DFT results

Task: estimate the HSE06 hybrid DFT result for AgRuO4 in P-1.
Answer: calculated VBM–CBM gap 1.3 eV

Task: estimate the HSE06 hybrid DFT result for Rb2NaAlH6 in Fm-3m.
Answer: calculated VBM–CBM gap 3.3 eV

Task: estimate the HSE06 hybrid DFT result for RhSbO4 in Cmmm, No. 65.
Answer: calculated VBM–CBM gap 1.0 eV

Task: estimate the HSE06 hybrid DFT result for Na5TbMo4O16 in I41/a, No. 88 (remark: 4f levels left out).
Answer: calculated VBM–CBM gap 5.4 eV

Q: What does HSE06 hybrid DFT give for CsCuZnSe2 in Cmme, No. 67?
A: The calculated VBM–CBM gap is 3.0 eV.

Task: estimate the r2SCAN meta-GGA result for Ni8ZnSn2 in Immm, No. 71.
Answer: calculated VBM–CBM gap 0.0 eV

Q: What does r2SCAN meta-GGA give for Cs3AcAs2O6 in P-3m1, No. 164?
A: The calculated VBM–CBM gap is 3.8 eV.

Task: estimate the r²SCAN+rVV10 result for Cs3DyEr2Se6 in C2/m, No. 12 (remark: 4f levels left out).
Answer: calculated VBM–CBM gap 2.1 eV